First-principles data

N solutes at the asymmetric Σ75 52.2° (3 -4 0)/(2 -11 10) interface in fcc Ir, lowest-energy configuration found, 3.61 solute atoms/nm²
functional: r2SCAN meta-GGA
remark: the solute changed the boundary's structure
shortest N-Ir distance: 1.85 Å
mean Bader charge of the N solute atoms: -0.85 e
mean Voronoi volume of the N solute atoms: 12.2 Å³